Compound, Symmetry, Case, Theory, Remark, Result
Si, Fd-3m, "cleavage through a sheet of Be on Si sites in the (111) plane, 1.95 Be per nm² or 1 per 4 primitive cells of the plane, neutral cell, cut between atomic planes 2.36 Å apart", HSE06 on r2SCAN geometries, "not checked against measurements; may depend on the slab's thickness; less certain, as the guest may lift the face's reconstruction", "change in the relaxed work of separation per Be atom (its segregation energy from the crystal to the new surface, negative if it embrittles) -2.23 eV; relative change in the relaxed work of separation (from the pure crystal's) -22.7 %; relaxed work of separation (both faces together) 2.36 J/m²"
AlN, P63mc, "cleavage through a sheet of Be on Al sites in the (10-10) plane, wurtzite structure, 1.62 Be per nm² or 1 per 4 primitive cells of the plane, neutral cell, cut between atomic planes 1.79 Å apart, with Al and N outermost on both sides", r2SCAN, not checked against measurements; may depend on the slab's thickness, "change in the relaxed work of separation per Be atom (its segregation energy from the crystal to the new surface, negative if it embrittles) -2.01 eV; relative change in the relaxed work of separation (from the pure crystal's) -10.8 %; relaxed work of separation (both faces together) 4.32 J/m²"
Al, Fm-3m, "(111) cleavage through a layer of substitutional Be on Al sites, 3.63 Be per nm² or 1 per 4 primitive cells of the plane, neutral cell, cut between atomic planes 2.30 Å apart", r2SCAN+rVV10 on r2SCAN geometries, the same calculation in r2SCAN missed its lab check, "change in the relaxed work of separation per Be atom (its segregation energy from the crystal to the new surface, negative if it embrittles) 0.17 eV; relative change in the relaxed work of separation (from the pure crystal's) 4.4 %"